{"formula": "amorphous In-Ga mixed oxide with a molar In-to-Ga ratio of 3:1", "case": "In atom (bonded to 5 O; 3.91 Å from the defect) at an O vacancy holding two H (charge 0; as two H on metals; the missing O was bonded to 3 In and 1 Ga; nearest metals In at 2.1 Å, Ga at 2.2 Å, In at 2.3 Å, In at 2.4 Å and In at 3.3 Å)", "xc": "r2SCAN meta-GGA", "remark": "such values missed their lab check, which had only other elements; a learned potential made the glass", "¹¹⁵In quadrupolar coupling constant C_Q [MHz]": 227, "EFG asymmetry parameter η": 0.12}
{"formula": "Mo(110) with no preadsorbed species", "case": "band of the C-H stretch of CH bonded to two C and N (2 modes per cell) at the reacting site after the step SiH3(NiPr2) → SiH3* + NiPr2*, cell area 1.1 nm²", "xc": "DFT (PBEsol)", "remark": "not checked against measurements; the product may have lower forms", "infrared intensity per cell for polarization perpendicular to the surface [km/mol]": 67}
{"formula": "O vacancy near the interface of HfO2/SiO2 on Si(001) (model 2)", "case": "0.6 Å into the a-SiO2 layer from interface 3, its second interface with HfO2, bonded to 1 Hf and 1 Si", "xc": "r2SCAN meta-GGA", "remark": "one site in one model; one charge is only metastable; a nearby site is lower; a lower state of another sort isn't counted; the same calculation in HSE06 missed its lab check", "+2/+1 CTL with respect to the VBM of Si [eV]": -0.36, "+2/0 CTL with respect to the VBM of Si [eV]": -0.30}
{"formula": "NiCl2(10-14) with one added NiCl2 unit", "case": "reaction Ni(C2H5)* + Cl* → NiCl(C2H5)(g) at the added Ni atom (originally bonded to 4 Cl), 1.44 nm² cell", "xc": "rev-vdW-DF2//r²SCAN+rVV10", "remark": "not checked against measurements; another spin state is close in energy", "desorption energy of the etching product [eV]": 1.69}
{"formula": "I* on Al-terminated RuAl(100) with O preadsorbed at a coverage of 13.0 nm⁻²", "case": "surface cell area 1.07 nm²", "xc": "rev-vdW-DF2", "remark": "the surface itself rearranges; the layer rearranges into a lower form than its reference; the layer has a lower arrangement that the search missed; may include a further rebuilding of the surface", "net adsorbate charge (Bader partitioning of the electron density) [e]": -0.68, "ΔΦ (after minus before adsorption) [eV]": 0.33, "highest unscaled harmonic adsorbate frequency ω_max [1/cm]": 107}
{"formula": "bare Cu(111) facet", "case": "reaction Pt(MeCp)Me3 → Pt(MeCp)Me2* + Me* (dissociative adsorption), 0.88 nm² surface cell", "xc": "r²SCAN+rVV10", "remark": "not checked against measurements", "binding energy before reaction (negative if bound) [eV]": -1.01, "reaction energy for the lowest-energy site found, from separated reactants to product [eV]": -1.36}
{"formula": "gaseous IrOI2", "case": "name: diiodooxoiridium", "xc": "binary-encounter-Bethe (BEB) theory on G0W0 levels//ωB97X-D3(BJ)", "remark": "not checked against measurements", "peak electron-impact total ionization cross section (TICS) [Å²]": 17.8, "position of the maximum in the electron ionisation cross-section [eV]": 64}
{"formula": "AlP:Ge (F-43m, [Ge] = 1.5×10²¹ cm⁻³, 6.25% of the P sublattice)", "case": "neutral dopants arranged periodically, fixed undoped r2SCAN cell, without spin-orbit interaction", "xc": "HSE06 on r²SCAN geometries", "remark": "not checked against measurements; its carriers are neither clearly free nor bound; the valence band edge is ill-defined", "doping-induced shift of the lowest sublevel of the split valence band edge [eV]": -0.410, "weight of the lowest split VBM level in the spectral function [%]": 33, "shift of the second-lowest VBM sublevel (doped − undoped) [eV]": 0.480, "share of the valence-band-edge spectral weight in the second-lowest split level [%]": 65}
{"formula": "hydrogen-passivated Si(100)-2×1 surface with a single H on every dimer atom", "case": "F atom (bonded to Si of the surface; one of 3 alike) of reacted ClF3 (split into Cl (on Si) and 3 × F (on Si)), 0.85 nm⁻² coverage", "xc": "r²SCAN ΔSCF on r²SCAN+rVV10 geometries", "remark": "not checked against measurements; other products may be lower", "F 1s CLS relative to gas-phase ClF3 (F bonded to Cl, averaged over 3 atoms) [eV]": -2.44, "F 1s CLS, initial-state component, relative to F bonded to Cl in ClF3(g), 3-atom mean [eV]": -1.27, "screening-induced part of the F 1s core-level shift relative to the average of 3 F atoms bonded to Cl in free ClF3 molecules [eV]": -1.17}
{"formula": "wurtzite GaN", "case": "(As_N–Mn_Ga) defect complex, charge +1, spin 3/2, about Cs symmetry, nucleus: Ga with 4 N at 1.93 to 1.95 Å, 3.29 Å from the atom with the most spin, mean of 2 alike", "xc": "HSE06 hybrid DFT", "remark": "the isotropic part lacks core polarization", "A_iso(⁶⁹Ga) [MHz]": 21.2, "anisotropic part (A∥ − a_iso)/2 of the ⁶⁹Ga hyperfine interaction [MHz]": 1.58}
{"formula": "non-crystalline In–Ga–Zn oxide with [In]:[Ga]:[Zn] = 2:3:1", "case": "Ga atom (bonded to 5 O at 1.86 to 2.03 Å), pristine, quenched model 3", "xc": "r²SCAN with semicore states", "remark": "such values missed their lab check; a learned potential made the glass", "C_Q(⁷¹Ga) [MHz]": -12.7}
{"formula": "protonolysis reaction Sn(CH3)4(g) + HCl(g) → Sn(CH3)3Cl(g) + CH4(g)", "xc": "transition-state theory with Eckart tunneling on PBE0-D3(BJ)//ωB97X-D3(BJ)", "remark": "the same calculation in ωB97M-V missed its lab check on rates", "log₁₀ of the rate coefficient in cm³ molecule⁻¹ s⁻¹ at 100 °C in the high-pressure limit": -22.9, "log₁₀ of the rate coefficient in cm³ molecule⁻¹ s⁻¹ at 200 °C in the high-pressure limit": -20.7, "log₁₀ of the rate coefficient in cm³ molecule⁻¹ s⁻¹ at 300 °C in the high-pressure limit": -19.3, "log₁₀ of the rate coefficient in cm³ molecule⁻¹ s⁻¹ at 400 °C in the high-pressure limit": -18.2}
{"formula": "Si dangling-bond site backed by three N and substituted with P, near the interface of Si3N4 on the polar orientations of Al0.25Ga0.75N", "case": "5.1 Å inside the a-Si3N4 layer, measured from interface 2 with the N-face (000-1) of Al0.25Ga0.75N", "xc": "HSE06 hybrid DFT", "remark": "one site in one model; a metastable level; a nearby site is lower; a lower state of another sort isn't counted; this method missed its lab check", "ε(+1/0) − E_VBM, Al0.25Ga0.75N [eV]": 1.17}
{"formula": "chlorinated m-HfO2(-111), Cl areal density 9.2 × 10¹⁴ cm⁻²", "case": "reaction Hf(tfac)3* + Cl* → Hf vacancy + HfCl(tfac)3(g) (tfac = trifluoroacetylacetonate) at a top Hf atom (originally bonded to 4 O and 3 Cl), 1.31 nm² surface cell", "xc": "r²SCAN+rVV10", "remark": "not checked against measurements; crowded by its periodic images; includes the strain of a crowded layer; may include a rearrangement of the surface", "desorption energy of the etching product [eV]": 2.12}
{"formula": "amorphous InGaZnO4 surface at a coverage of 6.9 OH per nm²", "case": "Mo atom (in F4Mo; bonded to 4 F, and to 2 O of the surface) of the adsorbed product of the step O-H* + O-MoF5* → (O)2MoF4* + HF (earlier: MoF6 binds at O-H and loses F as HF), 0.86 nm⁻² coverage", "xc": "r²SCAN on r²SCAN+rVV10 geometries", "remark": "one small patch, and a learned potential made the glass; the surface is metastable, as it has a lower form; the product may have lower forms; less sure, as electrons probably drifted into a level that the hole pulls down", "QTAIM charge of Mo in the presence of the core hole, including the hole's charge [e]": 2.63, "core-hole-induced increase in the adsorbate's Bader electron count (overestimates CT)": 0.93}
{"formula": "4H-SiC", "sg": "P63mc", "case": "(Mg_Si–Mg_Si) defect complex, 4H polytype, charge +1, spin 5/2, on the hexagonal site of Si and the quasi-cubic site of Si, about Cs symmetry, nucleus: C with 3 Si at 1.86 Å and 1 Mg at 2.13 Å, 3.48 Å from the atom with the most spin, mean of 2 alike", "xc": "HSE06 hybrid DFT", "A(¹³C) principal value (smallest in magnitude) [MHz]": -1.11, "A(¹³C) principal value (second largest in magnitude) [MHz]": -1.24, "A(¹³C) principal value (largest in magnitude) [MHz]": 27.1, "core polarisation term of the ¹³C isotropic HFCC [MHz]": -11.2}